Computed values

Cr2 S4 Ti1(001) surface [C2/m, No. 12], 15.8 Å thin film by r2SCAN -> net spin moment 0.88 μB/atom
Al1 As2 Ga2 P1(100) surface [Imm2, No. 44], 4.0 Å thin film by SevenNet-l3i5 (machine-learned potential) -> surface formation energy 0.56 J/m2